DFT results

Within r2SCAN-L, kalininite (ZnCr2S4) is found to have a theoretical bandgap of 1.3 eV.